We ran PBEsol on HSE06 geometries on Cl on C's site next to P on Si's site in 4H-SiC [P63mc] (4H polytype, charge +1, spin 1/2, on the hexagonal site of C and the hexagonal site of Si, about Cs symmetry, nucleus: P with 3 C at 1.81 Å and 3 Si at 2.47 Å, part of the defect, 4.25 Å from the atom with the most spin) and found that its net spin on the atom (in its Voronoi cell) is 0.000 electrons.
When Pt on Ga's site in wurtzite GaN [P63mc] (charge +1, spin 1, about Cs symmetry, nucleus: Ga with 4 N at 1.93 to 1.99 Å, 3.16 Å from the atom with the most spin, mean of 2 alike) is calculated with PBEsol on HSE06 geometries (remark: the ground state is unsure; the isotropic part lacks core polarization), the isotropic ⁶⁹Ga hyperfine coupling a is -8.13 MHz and the axial ⁶⁹Ga hyperfine coupling b (A∥ = a + 2b) is 0.41 MHz.
When the reaction P=O + H2 → P(H)-OH of one molecule with one P=O bond in phosphosilicate glass (PSG) with P:Si = 1:8 (Si32P4O74 model) (site: 1.45 Å P=O bond selected for low product energy, P coordinated by 4 O, the double-bond O by 1 P) is calculated with r²SCAN+rVV10 (remark: this method missed its lab check on reaction energies; the glass is a bond-switching model), the free energy of reaction (each gas at 1 bar, 25 °C) is 1.16 eV, the free energy of reaction (each gas at 1 bar, 400 °C) is 1.67 eV and the free energy of reaction (each gas at 1 bar, 900 °C) is 2.36 eV.
When an O atom (bonded to 1 In and 2 Ga at 1.86 to 2.10 Å) in amorphous In-Ga-O with In:Ga = 2:1 (defect-free, melt-quenched sample 7) is calculated with r²SCAN with semicore states (remark: such values missed their lab check; a learned potential made the glass), the quadrupole coupling C_Q of ¹⁷O is 4.38 MHz.
When an Au substitutional on Al in AlN (charge 0, spin 1, about C1 symmetry, nucleus: Al with 4 N at 1.88 to 1.90 Å, 3.12 Å from the atom with the most spin) is calculated with DD-PBE0 on HSE06 geometries (remark: the isotropic part lacks core polarization), the isotropic ²⁷Al hyperfine coupling a is -6.91 MHz and the axial ²⁷Al hyperfine coupling b (A∥ = a + 2b) is 0.28 MHz.
When Si3Ge in the P-4m2 structure with 1.56% substitution of Ge by Bi (1.9×10²⁰ cm⁻³) (ordered alloy, neutral dopants in a periodic supercell, undoped r2SCAN lattice parameters, without SOC) is calculated with TASK on r²SCAN geometries (remark: the same calculation in HSE06 missed its lab check), the calculated change in the band gap on doping (between the host-like band edges) is -0.081 eV.
When the reaction Ni(acac)2* → Ni(CH3C(O)CHC(CH2)O)(acac)* + H* on Ni/Si-terminated NiSi(111) precovered with 2.6 H per nm² (1.54 nm² cell, acac: acetylacetonate) is calculated with optB88-vdW//rev-vdW-DF2 (remark: the same calculation in rev-vdW-DF2 missed its lab check on clean surfaces' barriers), the activation barrier from the adsorbed reactant is 1.37 eV.
When InSb (space group F-43m) doped with 9.0×10²⁰ cm⁻³ Ge occupying 6.25% of the In sublattice (ordered neutral dopants, r2SCAN+rVV10 lattice parameters of the pristine host, spin-orbit coupling neglected) is calculated with HSE06 on r²SCAN geometries (remark: not checked against measurements; its carriers are neither clearly free nor bound; the conduction band edge is ill-defined), the shift on doping of the lowest level into which the conduction band edge splits (majority spin) is -0.391 eV, the spectral weight of the lowest level into which the conduction band edge splits (majority spin) is 83 %, the shift on doping of the second-lowest level into which the conduction band edge splits (majority spin) is 0.994 eV and the spectral weight of the second-lowest level into which the conduction band edge splits (majority spin) is 14 %.
When a Zn atom (bonded to 4 O; 2.98 Å from the defect) at interstitial H (charge -1; as H on metal; nearest metals Ga at 1.6 Å, Zn at 2.1 Å, Ga at 2.9 Å, Zn at 3.0 Å and Zn at 3.3 Å) in amorphous Ga-Zn-O with Ga:Zn = 1:1 is calculated with DFT (r2SCAN) (remark: not checked against measurements; a learned potential made the glass; usually not the lowest form at this charge; without the cell's charged background, about 0.2 eV higher per unit of positive charge; with the core hole its sign may differ), the initial-state Zn 1s binding-energy shift (relative to its element's mean in the defect-free film) is -0.04 eV and the initial-state Zn 1s binding-energy shift (relative to the same atom without the defect) is -0.01 eV.
When gaseous ZnCl(NC4H8) (name: chloro(pyrrolidino)zinc) is calculated with binary-encounter-Bethe (BEB) theory on G0W0 levels//ωB97X-D3(BJ) (remark: not checked against measurements), the electron energy at the peak of the ionization cross section is 77 eV.
We ran r²SCAN+rVV10 on the antipolar Pbca phase of Hf0.5Zr0.5O2 with Mg and W substituted on 6.25% and 6.25% of the cation sites, respectively (relaxed lattice parameters and positions (zero stress), one Hf14Zr14Mg2W2O64 SQS, no configurational averaging) and found that its effective coordination number of Mg is 6.4, its mean bond length of Mg is 2.166 Å, its effective coordination number of Hf is 6.8, its mean bond length of Hf is 2.130 Å, its effective coordination number of Zr is 6.7 and its mean bond length of Zr is 2.141 Å.
We ran PBE0-D3(BJ) on r²SCAN+rVV10 geometries on the reaction Si-O + H2 → Si-H + H-O of one molecule with one Si-O bond in densified amorphous SiO2 network (for cleavage of one 1.65 Å bond selected for a low transition-state energy, where the attacked Si has 4 O neighbors and the departing O has 2 Si neighbors, with an Si–O–Si angle of 123°) (remark: barely checked against measurements; the glass is a bond-switching model; probably about 0.2 eV too low, to judge by coupled cluster on molecules) and found that its transition-state energy (relative to the free gas and the empty glass) is 1.65 eV and its activation barrier (from the molecule's lowest state beside the bond) is 1.61 eV.